[r²SCAN+rVV10] K3Ag3P2 (potassium silver phosphide) (R-3m): density ρ = 4.06 g/cm^3, decomposition energy ΔE_d (compound minus competing phases) = -29 meV atom⁻¹, cohesive energy E_c = 2.81 eV/atom
[r2SCAN] Ca5Si2N6 (C2/m): E_form = -1.33 eV/atom